Calculated properties

| compound | case | theory | remark | site-projected net spin of p character (PAW sphere) [electrons] |
|---|---|---|---|---|
| monoclinic hafnium oxide | C dopant on an O site paired with a Mg dopant on a Hf site, charge 0, spin 1, on the O site with 3 Hf at a mean 2.08 Å, about C1 symmetry, nucleus: O with 3 Hf at 2.13 to 2.18 Å and 1 Mg at 2.29 Å, 2.68 Å from the atom with the most spin | HSE06 hybrid DFT | the ground state is unsure | 0.026 |